Computed values

1. diffusion of the pair of substitutional S and a vacancy on Ru sites along the Σ3 (112)[1-10] symmetric tilt grain boundary in CsCl-type RuAl: GGA-PBEsol (remark: not checked against measurements; the defect's lowest form includes an antisite, and might come apart) segregation energy referenced to the identical defect in bulk RuAl (negative values favor segregation) -0.71 eV